interstitial C near the interface of SiO$_{2}$ on the polar faces of 4H-SiC, 0.5 Å into the 4H-SiC from interface 1, the Si face, (0001), of 4H-SiC against SiO$_{2}$, bonded to 2 C + 1 Si at charge +2, bonded to 1 C + 3 Si at charge -2
functional: DFT-HSE06
remark: one site in one model; one charge is only metastable; a lower state of another sort isn't counted; its depth differs with its charge; this method missed its lab check; includes rebonding
vertical transition level for charge -2 to -1 above the VBM of 4H-SiC: 2.01 eV
E$_{relax}$ after vertical transition (-2 → -1): 1.22 eV
configuration coordinate displacement ΔQ for the -1/-2 transition: 4.6 amu^½ Å